Computed values

* PbO2 in Pnma, S substituting for O (4-fold site), 12.5% S: LAK (remark: doubtful: the average over energy may be far from the value at the Fermi level itself, and can even change the other way) D(E) averaged from about 0.4 eV below to about 0.4 eV above E_F 0.133 states/eV per atom